Computed values

crystal & symmetry & method & calculated lowest direct bandgap [eV] \\
\hline
zinc tungstate (ZnWO$_4$) & I4$_1$/a, #88 & HSE06 & 3.721 \\